{"formula": "amorphous InGaZnO4", "case": "Ga atom (bonded to 6 O; 3.46 Å from the defect) at interstitial H (charge -1; as H on metal; nearest metals Zn at 1.6 Å, Zn at 1.7 Å, In at 3.2 Å, In at 3.2 Å and Ga at 3.3 Å)", "xc": "HSE06 on r²SCAN geometries", "remark": "such values missed their lab check; a learned potential made the glass; usually not the lowest form at this charge", "NQCC C_Q for Ga-71 [MHz]": 9.1}